DFT results

Q: What does r2SCAN meta-GGA give for orthorhombic La₃Pd₃Sn₂ (No. 63) (remark: the magnetic order is undecided)?
A: The maximum local moment m_max is 0.08 Bohr magnetons, the net magnetization is 0.04 T and the absolute DOS spin polarization at EF is 18 %.

Q: What does learned potential, on a structure that it relaxed and DFT didn't give for the (0001) rhombohedral Zr₃Sn₂N₂ surface (No. 166)?
A: The hydrogen adsorption energy predicted by a machine-learning interatomic potential on a structure optimised by the potential rather than by DFT is 0.08 eV, the MLIP adsorption energy of OH at the MLIP-relaxed geometry, without DFT relaxation is 0.17 eV and the adsorption energy difference (H minus OH) from a machine-learning interatomic potential at its own optimized geometry without DFT reoptimization is -0.08 eV.

Task: estimate the r2SCAN meta-GGA result for CoSi3P4 (I-42m).
Answer: magnetic moment 0.12 μB/atom

Task: estimate the r2SCAN+rVV10 result for the (10-1) monoclinic Hf₃Zr₃O₁₀Se₂ surface (No. 14).
Answer: γ_surf 1.87 J/m^2

Q: What does RPBE give for the (0001) hexagonal Mn₅Si₃ surface (No. 193) (remark: on (0001), next to Mn)?
A: The dissociative chemisorption energy of NH₃ with fragments on neighbouring sites at the RPBE level is -0.33 eV.

Q: What does DFT (PBEsol) give for cubic ScHf₃C₄ (No. 221)?
A: The incompressibility is 229 GPa.

Task: estimate the HSE06 hybrid DFT result for tetragonal Cs₂Li₄Se₂S (No. 139).
Answer: calculated minimum vertical gap between the valence and conduction bands 3.43 eV, calculated band gap including spin-orbit coupling 3.31 eV, crystallographic density Dx 3.62 g/cc and decomposition energy ΔEd (compound minus competing phases) 44 meV/atom

Task: estimate the r2SCAN meta-GGA result for La5Th3Ge6 (R3).
Answer: calculated bandgap 0.00 eV

Task: estimate the r2SCAN+U+rVV10 result for monoclinic Na₃Ni₂TaO₆ (No. 12).
Answer: modulus of rigidity 77 GPa and Young's modulus 193 GPa

Q: What does r2SCAN meta-GGA give for rhombohedral Cu₃Zr₈N₁₂ (No. 166)?
A: The mean atomic volume is 13.8 Å^3/atom.

Task: estimate the r2SCAN meta-GGA result for SrBeGe (P63/mmc).
Answer: mean atomic volume 22.0 Å^3/atom

Task: estimate the HSE06 hybrid DFT result for monoclinic Ag₁₁V₁₂IF₇₂ (No. 10).
Answer: calculated bandgap 1.20 eV

Q: What does r2SCAN meta-GGA give for orthorhombic Mn₅Ga₁₂ (No. 38)?
A: The magnetic moment is 0.24 μB/atom.

Q: What does r2SCAN meta-GGA give for tetragonal ScCo₂Si₂ (No. 129)?
A: The mean atomic volume is 13.4 Å^3/atom.

Task: estimate the r2SCAN meta-GGA result for the (001) tetragonal Pt₃AuSi surface (No. 129).
Answer: workfunction 5.01 eV

Task: estimate the r2SCAN meta-GGA result for RaSi (P212121).
Answer: magnetic moment 0.00 μB/atom